HSE06 on r²SCAN geometries gives an In atom (bonded to 5 O and 1 H; to 5 O without the defect; 2.02 Å from the defect) at interstitial H (charge -1; as H on metal; nearest metals In at 1.8 Å, In at 2.0 Å, Ga at 3.0 Å, Ga at 3.0 Å and In at 3.1 Å) in amorphous InGaZnO4 (remark: such values missed their lab check, which had only other elements; a learned potential made the glass; usually not the lowest form at this charge; includes a lasting rearrangement of the glass) a quadrupole coupling C_Q of ¹¹⁵In of -205 MHz. HSE06 on r²SCAN geometries gives an In atom (bonded to 5 O; 3.47 Å from the defect) at an O vacancy (charge 0; the missing O was bonded to 3 Ga; nearest metals Ga at 1.5 Å, Ga at 1.7 Å, Ga at 2.5 Å, In at 3.0 Å and Ga at 3.3 Å) in amorphous In-Ga oxide (In:Ga = 1:1) (remark: such values missed their lab check, which had only other elements; a learned potential made the glass) a quadrupole coupling C_Q of ¹¹⁵In of -215 MHz. HSE06 on r²SCAN geometries predicts that an In atom (bonded to 6 O; to 5 O without the defect; 3.56 Å from the defect) at an O vacancy (charge +2; the missing O was bonded to 1 In and 2 Ga; nearest metals Ga at 2.0 Å, Ga at 2.1 Å, In at 2.2 Å, Ga at 3.2 Å and In at 3.2 Å) in amorphous In-Ga oxide (In:Ga = 3:1) (remark: such values missed their lab check, which had only other elements; a learned potential made the glass) has a quadrupole coupling C_Q of ¹¹⁵In of 321 MHz. r2SCAN predicts that an In atom (bonded to 6 O; 3.35 Å from the defect) at an O vacancy holding one H (charge +1; as H on metal; the missing O was bonded to 3 In; nearest metals In at 1.6 Å, In at 2.2 Å, In at 2.4 Å, In at 3.1 Å and In at 3.8 Å) in non-crystalline In₂O₃ (remark: such values missed their lab check, which had only other elements; a learned potential made the glass; includes a lasting rearrangement of the glass) has a quadrupole coupling C_Q of ¹¹⁵In of 231 MHz and a field-gradient asymmetry η of 0.33. r2SCAN predicts that an In atom (bonded to 5 O; 3.55 Å from the defect) at an O vacancy holding two H (charge +2; as one H on metal and a hydroxyl; the missing O was bonded to 2 In, 1 Ga and 1 Zn; nearest metals In at 1.6 Å, Ga at 2.4 Å, In at 2.5 Å, Zn at 2.8 Å and In at 3.7 Å) in amorphous multicomponent oxide with In, Ga and Zn cations in a mole ratio of 4:1:1 (remark: such values missed their lab check, which had only other elements; a learned potential made the glass) has a quadrupole coupling C_Q of ¹¹⁵In of 146 MHz and a field-gradient asymmetry η of 0.06. LAK on r²SCAN geometries gives an In atom (bonded to 6 O; 3.80 Å from the defect) at an O vacancy holding one H (charge -1; as H on metal; the missing O was bonded to 3 In and 1 Ga; nearest metals Ga at 1.6 Å, In at 1.7 Å, In at 2.3 Å, In at 2.5 Å and Ga at 3.7 Å) in amorphous multicomponent oxide with In, Ga and Zn cations in a mole ratio of 3:2:1 (remark: such values missed their lab check, which had only other elements; a learned potential made the glass; it may ionize in a larger cell; metals trap two of the electrons, and in HSE06 such forms are almost never as stable as charge +1) a quadrupole coupling C_Q of ¹¹⁵In of 123 MHz. HSE06 on r²SCAN geometries predicts that an In atom (bonded to 6 O; 2.89 Å from the defect) at interstitial H (charge +1; as a hydroxyl; nearest metals In at 2.5 Å, In at 2.7 Å, Ga at 2.7 Å, In at 2.8 Å and In at 2.9 Å) in amorphous multicomponent oxide with In, Ga and Zn cations in a mole ratio of 10:1:1 (remark: such values missed their lab check, which had only other elements; a learned potential made the glass; includes a lasting rearrangement of the glass; the sign means little, as η is near 1) has a quadrupole coupling C_Q of ¹¹⁵In of 138 MHz. r2SCAN predicts that an In atom (neighbours O at 2.12, 2.15, 2.16 and 2.26 Å; H at 1.77 Å; nearest metal Ga at 2.99 Å; 1.77 Å from the defect) at interstitial H (charge -1; as H on metal; nearest metals In at 1.8 Å, Ga at 1.9 Å, Ga at 3.2 Å, In at 3.3 Å and Ga at 3.7 Å) in amorphous In-Ga-O with In:Ga = 1:2 (remark: such values missed their lab check, which had only other elements; a learned potential made the glass; usually not the lowest form at this charge) has a quadrupole coupling C_Q of ¹¹⁵In of -211 MHz and a field-gradient asymmetry η of 0.55. r2SCAN gives an In atom (bonded to 5 O; 3.89 Å from the defect) at an O vacancy (charge 0; the missing O was bonded to 1 In and 3 Zn; nearest metals Zn at 1.4 Å, Zn at 1.8 Å, Zn at 1.9 Å, In at 2.3 Å and Zn at 3.0 Å) in amorphous In-Zn-O with In:Zn = 1:1 (remark: such values missed their lab check, which had only other elements; a learned potential made the glass) a quadrupole coupling C_Q of ¹¹⁵In of -317 MHz and a field-gradient asymmetry η of 0.16. r2SCAN predicts that an In atom (bonded to 5 O; 3.87 Å from the defect) at an O vacancy (charge 0; the missing O was bonded to 1 Ga and 3 Zn; nearest metals Zn at 1.5 Å, Ga at 1.5 Å, Zn at 2.0 Å, Zn at 2.3 Å and Zn at 3.4 Å) in amorphous multicomponent oxide with In, Ga and Zn cations in a mole ratio of 1:3:6 (remark: such values missed their lab check, which had only other elements; a learned potential made the glass) has a quadrupole coupling C_Q of ¹¹⁵In of 173 MHz and a field-gradient asymmetry η of 0.84. r²SCAN with semicore states predicts that an In atom (bonded to 6 O at 2.13 to 2.32 Å) in amorphous In-Zn oxide (In:Zn = 1:3) (defect-free, quenched sample 3) (remark: such values missed their lab check, which had only other elements; a learned potential made the glass) has a quadrupole coupling C_Q of ¹¹⁵In of -177 MHz. r2SCAN gives an In atom (bonded to 6 O; 3.13 Å from the defect) at interstitial H (charge -1; as a hydroxyl; nearest metals In at 2.8 Å, In at 2.8 Å, In at 2.9 Å, In at 3.0 Å and In at 3.1 Å) in amorphous multicomponent oxide with In, Ga and Zn cations in a mole ratio of 2:1:1 (remark: such values missed their lab check, which had only other elements; a learned potential made the glass; it may ionize in a larger cell; metals trap two of the electrons, and in HSE06 such forms are almost never as stable as charge +1; includes a lasting rearrangement of the glass) a quadrupole coupling C_Q of ¹¹⁵In of -191 MHz and a field-gradient asymmetry η of 0.45. HSE06 on r²SCAN geometries predicts that an In atom (bonded to 5 O at 2.09 to 2.30 Å) in amorphous multicomponent oxide with In, Ga and Zn cations in a mole ratio of 3:1:1 (quenched structure 3, no defects) (remark: such values missed their lab check, which had only other elements; a learned potential made the glass) has a quadrupole coupling C_Q of ¹¹⁵In of 137 MHz. LAK on r²SCAN geometries gives an In atom (bonded to 5 O; to 6 O without the defect; 2.58 Å from the defect) at an O vacancy holding one H (charge +1; as H on metal; the missing O was bonded to 1 In, 1 Ga and 1 Zn; nearest metals Zn at 1.7 Å, Ga at 2.0 Å, In at 2.6 Å, Ga at 3.1 Å and Ga at 3.2 Å) in amorphous multicomponent oxide with In, Ga and Zn cations in a mole ratio of 1:3:2 (remark: such values missed their lab check, which had only other elements; a learned potential made the glass) a quadrupole coupling C_Q of ¹¹⁵In of -146 MHz. LAK on r²SCAN geometries gives an In atom (bonded to 5 O; to 6 O without the defect; 2.49 Å from the defect) at an O vacancy holding two H (charge 0; as two H on metals; the missing O was bonded to 3 In and 1 Zn; nearest metals Zn at 2.1 Å, In at 2.2 Å, In at 2.3 Å, In at 2.5 Å and Zn at 3.1 Å) in amorphous multicomponent oxide with In, Ga and Zn cations in a mole ratio of 4:2:3 (remark: such values missed their lab check, which had only other elements; a learned potential made the glass) a quadrupole coupling C_Q of ¹¹⁵In of 347 MHz. r2SCAN gives an In atom (bonded to 6 O at 2.12 to 2.37 Å) in amorphous multicomponent oxide with In, Ga and Zn cations in a mole ratio of 2:1:2 (quenched structure 4, no defects) (remark: such values missed their lab check, which had only other elements; a learned potential made the glass) a quadrupole coupling C_Q of ¹¹⁵In of 252 MHz and a field-gradient asymmetry η of 0.75. r2SCAN predicts that an In atom (bonded to 6 O; 3.95 Å from the defect) at interstitial H (charge -1; as H on metal; nearest metals In at 1.9 Å, In at 1.9 Å, In at 2.8 Å, In at 3.0 Å and In at 3.3 Å) in amorphous In-Ga oxide (In:Ga = 2:1) (remark: such values missed their lab check, which had only other elements; a learned potential made the glass; usually not the lowest form at this charge; includes a lasting rearrangement of the glass) has a quadrupole coupling C_Q of ¹¹⁵In of 206 MHz and a field-gradient asymmetry η of 0.58. HSE06 on r²SCAN geometries gives an In atom (bonded to 6 O; 3.87 Å from the defect) at an O vacancy (charge 0; the missing O was bonded to 1 In and 3 Zn; nearest metals Zn at 1.5 Å, Zn at 1.7 Å, In at 1.9 Å, Zn at 2.5 Å and Zn at 3.6 Å) in amorphous multicomponent oxide with In, Ga and Zn cations in a mole ratio of 1:1:4 (remark: such values missed their lab check, which had only other elements; a learned potential made the glass) a quadrupole coupling C_Q of ¹¹⁵In of 108 MHz. LAK on r²SCAN geometries predicts that an In atom (bonded to 5 O; 3.71 Å from the defect) at an O vacancy holding two H (charge 0; as two H on metals; the missing O was bonded to 3 In; nearest metals In at 2.0 Å, In at 2.3 Å, In at 2.8 Å, Zn at 3.5 Å and Zn at 3.6 Å) in amorphous In-Zn-O with In:Zn = 1:5 (remark: such values missed their lab check, which had only other elements; a learned potential made the glass) has a quadrupole coupling C_Q of ¹¹⁵In of -196 MHz. HSE06 on r²SCAN geometries gives an In atom (with a share of the trapped electrons; neighbours O at 2.12, 2.13 and 2.28 Å; nearest metal Zn at 2.59 Å; 2.67 Å from the defect) at interstitial H (charge -1; as a hydroxyl; nearest metals In at 2.6 Å, Zn at 2.6 Å, In at 2.7 Å, Zn at 2.7 Å and In at 2.8 Å) in amorphous multicomponent oxide with In, Ga and Zn cations in a mole ratio of 5:1:6 (remark: such values missed their lab check, which had only other elements; a learned potential made the glass; the structure isn't a minimum in HSE06; it may ionize in a larger cell; metals trap two of the electrons, and in HSE06 such forms are almost never as stable as charge +1) a quadrupole coupling C_Q of ¹¹⁵In of -349 MHz and a field-gradient asymmetry η of 0.77. LAK on r²SCAN geometries predicts that an In atom (bonded to 6 O; 2.60 Å from the defect) at interstitial H (charge +1; as a hydroxyl; nearest metals In at 2.3 Å, In at 2.5 Å, In at 2.6 Å, Ga at 2.6 Å and In at 3.2 Å) in amorphous multicomponent oxide with In, Ga and Zn cations in a mole ratio of 5:1:3 (remark: such values missed their lab check, which had only other elements; a learned potential made the glass; the sign means little, as η is near 1) has a quadrupole coupling C_Q of ¹¹⁵In of 107 MHz.